{"compound": "Hf0.5Zr0.5O2:(Sc,Mo) in the polar Pca2₁ phase, on 12.5% and 6.25% of cation sites respectively", "system": "stress-free, one quasi-random Hf13Zr13Sc4Mo2O64 cell", "method": "DFT (LDA)", "remark": "not checked against measurements", "mean optical permittivity": 5.60}
{"compound": "Ge", "space_group": "Fd-3m", "system": "Mn on Ge's site at the perfect screw dislocation, Burgers vector 1/2⟨110⟩, line along ⟨110⟩, core structure: glide set, reconstructed with a double period, one defect per 16.1 Å of line", "method": "HSE06 on r2SCAN geometries", "remark": "the same calculation in r2SCAN missed its lab check in Si; an electronic state is unsure", "binding energy to the dislocation (positive if they attract, Fermi level 48% of the way up the gap, charge -1 at the core and -2 in the bulk) [eV]": 1.10, "binding energy to the dislocation (positive if they attract, charge 0) [eV]": 1.20, "binding energy to the dislocation (positive if they attract, charge -1) [eV]": 1.14}
{"compound": "α-cristobalite SiO2(101) surface with 4.9 single silanol groups per nm²", "system": "loss peak (mostly the O-H stretch of weakly hydrogen-bonded OH bonded to Si; the lower in wavenumber of 2 such) in the infrared difference spectrum (after less before, reacting groups only, field normal to the surface, 20 cm-1 line width) of the step La-O-H* + HfCl4 → La-O-HfCl3* + HCl (earlier: LaCp3 binds at O-H and loses Cp as CpH, then H2O replaces the grafted group's Cp with OH, releasing CpH (twice)), 1.6 nm² cell", "method": "r2SCAN+rVV10", "remark": "such values missed their lab check in r2SCAN+rVV10; other bonds also changed, which the equation doesn't show; the product may have lower forms", "harmonic wavenumber [cm-1]": 3753}
{"compound": "bare Ir(111) surface", "system": "C atom (bonded to O and 2 C, and to Ir of the surface; C-O 1.44 Å, C-C 1.50 to 1.51 Å, C-surface Ir 2.18 Å; one of 2 alike) of intact adsorbed Ir(acac)3, coverage 0.63 per nm²", "method": "r2SCAN ΔSCF on r2SCAN+rVV10 geometries", "remark": "its lab check passed, but had no case like this", "core-level C 1s binding energy (from the Fermi level, calibrated to one measured line) [eV]": 285.10}
{"compound": "non-crystalline In–Ga–Zn oxide with [In]:[Ga]:[Zn] = 3:1:1", "system": "In atom (bonded to 6 O; to 5 O without the defect; 3.44 Å from the defect) at interstitial H (charge -1; as a hydroxyl; nearest metals In at 2.6 Å, Zn at 2.8 Å, In at 2.8 Å, In at 2.9 Å and In at 3.0 Å)", "method": "HSE06 on r2SCAN geometries", "remark": "such values missed their lab check, which had only other elements; a learned potential made the glass; it may ionize in a larger cell; metals trap two of the electrons, and in HSE06 such forms are almost never as stable as charge +1; includes a lasting rearrangement of the glass", "quadrupole coupling C_Q of ¹¹⁵In [MHz]": -199}
{"compound": "TaAs", "space_group": "I41md", "system": "free-standing 1.86 nm diameter [100] nanowire, 54 atoms per repeat, as Ta27As27", "method": "PBEsol on rescaled r2SCAN geometries", "remark": "partly reconstructed from the ideal cut", "density of states at the Fermi level [states/(eV atom)]": 0.531}
{"compound": "gaseous Ta(NEtMe)", "system": "name: (ethylmethylamido)tantalum", "method": "binary-encounter-Bethe (BEB) theory on G0W0 levels//ωB97X-D3(BJ)", "remark": "not checked against measurements", "total electron-impact ionization cross section at 50 eV [Å²]": 18.9, "total electron-impact ionization cross section at 70 eV [Å²]": 19.2, "total electron-impact ionization cross section at 100 eV [Å²]": 18.1, "total electron-impact ionization cross section at 200 eV [Å²]": 13.8, "total electron-impact ionization cross section at 500 eV [Å²]": 7.94, "total electron-impact ionization cross section at 1000 eV [Å²]": 4.77}
{"compound": "wurtzite-type ZnO substituted with sodium on 8.33% of the cation sites and compensating oxygen vacancies on 4.17% of the oxygen sites", "system": "stress-free, one quasi-random Zn44Na4O46 cell, uniform polarization reversal through the layered hexagonal structure", "method": "DFT (r2SCAN)", "remark": "not checked against measurements", "switching barrier [meV per formula unit]": 90.3, "energy of the reversed state relative to the start, with the dopants left in place [meV per formula unit]": -4.3, "spontaneous polarization (half the charge switched along c) [μC/cm²]": 78.6}
{"compound": "α-aluminum oxide", "system": "La_Al-Zr_Al, charge -1, spin 1, about C1 symmetry, nucleus: La with 8 O at 2.16 to 3.06 Å, part of the defect, 2.79 Å from the atom with the most spin", "method": "r2SCAN on HSE06 geometries", "remark": "hardly checked against measurements for such a metal; the orbital term is left out, and may be large; the isotropic part lacks core polarization", "isotropic ¹³⁹La hyperfine coupling a [MHz]": 88.5, "axial ¹³⁹La hyperfine coupling b (A∥ = a + 2b) [MHz]": 12.3}
{"compound": "gaseous HfCl2(NMe2)", "system": "name: dichloro(dimethylamido)hafnium", "method": "G0W0@ωB97X-D3(BJ)//ωB97X-D3(BJ)", "remark": "not checked against measurements", "binding energy of occupied level 7 (counted from the highest, with levels of like energy grouped) [eV]": 12.5, "binding energy of occupied level 8 (counted from the highest, with levels of like energy grouped) [eV]": 13.3, "binding energy of occupied level 9 (counted from the highest, with levels of like energy grouped) [eV]": 13.7, "binding energy of occupied level 10 (counted from the highest, with levels of like energy grouped) [eV]": 14.5, "binding energy of occupied level 11 (counted from the highest, with levels of like energy grouped) [eV]": 15.7, "binding energy of occupied level 12 (counted from the highest, with levels of like energy grouped) [eV]": 16.0}
{"compound": "gas-phase dissociative electron attachment e⁻ + AsMe2(NiPr2) → AsMe2⁻ + NiPr2", "method": "B2GP-PLYP-D3(BJ)//ωB97X-D3(BJ)", "remark": "not checked against measurements", "thermochemical threshold energy at 0 K [eV]": 1.78}
{"compound": "amorphous GeSe2", "system": "reaction Ge-Se + HCl → Ge-Cl + H-Se of one molecule with one Ge-Se bond, at one 2.4 Å bond picked for a low product, with the attacked Ge bonded to 4 Se, and the leaving Se to 2 Ge at an angle of 79° to the bond", "method": "transition-state theory on r2SCAN+rVV10", "remark": "not checked against measurements; a learned potential made the glass; the highest of 3 saddles; no tunnelling or back reaction", "log10 of the prefactor in s⁻¹ (including the zero-point term, 25 °C)": 12.5, "log10 of the rate constant in s⁻¹ (once the molecule is beside the bond, 400 °C)": 5.8, "log10 of the rate per bond in s⁻¹ (in equilibrium with the gas at 1 bar, 400 °C)": 2.6, "log10 of the prefactor in s⁻¹ (including the zero-point term, 400 °C)": 12.2, "log10 of the rate constant in s⁻¹ (once the molecule is beside the bond, 900 °C)": 8.5, "log10 of the rate per bond in s⁻¹ (in equilibrium with the gas at 1 bar, 900 °C)": 4.2}
{"compound": "reaction Ru(tmm)(CO)3* → Ru(CO)3* + tmm* on Ru(10-15) precovered with 8.9 NH per nm²", "system": "1.69 nm² cell, tmm: trimethylenemethane", "method": "optB88-vdW//rev-vdW-DF2", "remark": "the same calculation in rev-vdW-DF2 missed its lab check on clean surfaces' barriers; no saddle, as the path falls straight to the products", "energy of the proposed path's top above the adsorbed reactant [eV]": 0.06, "energy of the proposed path's top relative to the gas-phase reactant [eV]": -1.78}
{"compound": "cubic trimolybdenum silicide", "space_group": "Pm-3n", "system": "Ga diffusing by the vacancy mechanism, on Mo's site, paired with a vacancy of Mo, rich limits set by the pure elements or spontaneous vacancies, ignoring other compounds", "method": "DFT (r2SCAN)", "remark": "this method missed its lab check; an upper bound; diffusion in real samples may be far faster", "activation energy of diffusion with equilibrium vacancies (Mo-rich) [eV]": 4.00, "activation energy of diffusion with equilibrium vacancies (Si-rich) [eV]": 3.56}
{"compound": "clean TiN(100)", "system": "ordered monolayer of the phosphonic acid C7H9O3P (R-PO(OH)2 → RPO3H* + ½ H2, R = benzyl), 3.2 molecules per nm², 2 per cell", "method": "optB88-vdW on rev-vdW-DF2 geometries", "remark": "not checked against measurements; noisy by about 0.05 eV", "work function of the uncoated surface [eV]": 3.19}
{"compound": "wet chemical oxidation of the Si-Ge bond in SiGe (cluster model Si(GeH3)(OH)2-GeH3) by aqueous H2O2", "system": "1 further explicit water, etchant at 1 mol/L, multistep oxidation", "method": "ωB97M-V/SMD//B3LYP-D4", "remark": "this method missed its lab check", "electronic energy of the reactant complex relative to the separated reactants [kJ/mol]": -32.9, "electronic energy of the first transition state relative to the separated reactants (Si-O forms and 2 H transfers) [kJ/mol]": 50.0, "electronic energy of the intermediate relative to the separated reactants (adduct) [kJ/mol]": 18.1, "electronic energy of the second transition state relative to the separated reactants (Ge-O forms, Si-Ge breaks, O-O breaks and H transfer) [kJ/mol]": 35.9, "electronic energy of the product complex relative to the separated reactants [kJ/mol]": -513.0}
{"compound": "Cl substituting for Cu at the Σ5 (310)[001] symmetric tilt grain boundary in θ-CuAl2", "system": "one solute atom per 0.91 nm²", "method": "DFT (r2SCAN)", "remark": "not checked against measurements", "free-surface segregation energy from its most stable form, off the lattice sites beside an empty Cu site, in bulk CuAl2 (negative if bound) (solute at its most stable site on either fracture surface) [eV]": -4.02}
{"compound": "Ti solute at the fcc Rh Σ7 (321)[-111] STGB", "system": "1.23 solute atoms per nm²", "method": "DFT (r2SCAN)", "remark": "this method missed its lab check; the solute's site lies off the boundary plane", "segregation energy from its most stable site in bulk Rh (negative if bound) (most stable site) [eV]": -0.02}
{"compound": "rutile GeO2, clean (110) surface", "system": "ordered monolayer of the thiol C8H18S (R-SH → RS* + H*, R = octyl, H* on a surface anion), 3.74 molecules per nm², 2 per cell", "method": "rev-vdW-DF2", "remark": "sensitive to the slab's thickness", "number of gauche bonds in the tails [per cell]": 0, "mean number of bonds to the surface [per molecule]": 1, "mean bond length from the molecule's S to the surface's Ge [Å]": 2.34}
{"compound": "orthorhombic tantalum(V) nitride", "space_group": "Cmcm", "system": "Cd_Ta, on the 8f site with 6 N neighbours at a mean 2.09 Å", "method": "DD-RSH-CAM", "zero phonon line (hole capture at charge 0) [eV]": 1.25, "relaxation energy (hole capture at charge 0) [eV]": 0.87, "mean phonon energy (hole capture at charge 0) [meV]": 97, "classical barrier to nonradiative capture (hole capture at charge 0) [eV]": 0.04}
{"compound": "the transition state of the gas-phase silylation ReF6 + Si2Cl6 → Re(SiCl3)F5 + SiCl3F", "system": "doublet path", "method": "ωB97X-D3(BJ)", "Re-F distance (breaking bond) [Å]": 2.13, "Re-F Mayer bond order (breaking bond)": 0.34, "Si-Si distance (breaking bond) [Å]": 2.68, "Si-Si Mayer bond order (breaking bond)": 0.53, "Re-Si distance (forming bond) [Å]": 3.09, "Re-Si Mayer bond order (forming bond)": 0.26}
{"compound": "θ-TaN(0001), with a full layer of NH in the places of the next N", "system": "Cl atom (in Cl3Ta; bonded to Ta; accepting an H bond from N; Cl-Ta 2.51 Å) of the adsorbed product of the step N-TaCl4* + H → N-TaCl3* + HCl (earlier: TaCl5 binds at N-H and loses Cl as HCl), coverage 1.12 per nm²", "method": "RPBE ΔSCF on r2SCAN+rVV10 geometries", "remark": "its lab check passed, but had no case like this; an idealized termination; the program warned about the relaxation's electronic state; the slab is probably too thin, so it may be 0.4 eV off; the product may have lower forms", "core-level Cl 2p3/2 binding energy (from the Fermi level, calibrated to one measured line) [eV]": 197.48}
{"compound": "ligand substitution [Zr(OH)2(H2O)6]²⁺ + C9H7NO ⇄ [Zr(C9H6NO)(OH)(H2O)4]²⁺ + 3 H2O in aqueous medium", "system": "ligand, in any protonation state: 8-hydroxyquinolinate", "method": "r2SCAN-D4/SMD//B3LYP-D4 with no outer waters", "remark": "not checked against measurements, and ωB97M-V/SMD's mean absolute error on binding constants is 9.3 log units", "log10 of the equilibrium constant at 25 °C": 6.9}
{"compound": "clean MgO(100)", "system": "ordered monolayer of the sulfonic acid C10H5F17O3S (R-SO3H → RSO3* + H*, R = 1H,1H,2H,2H-perfluorodecyl, H* on a surface anion), 2.84 molecules per nm², 1 per cell", "method": "rev-vdW-DF2", "remark": "this kind of calculation missed its lab check", "monolayer thickness (from the uncoated surface's top atom to the molecules', not counting H) [Å]": 14.1}